DFT results

## cubic Ba2Ta2O7 [Fd-3m]
r2SCAN results
shear modulus: 94 GPa
Young's modulus: 238 GPa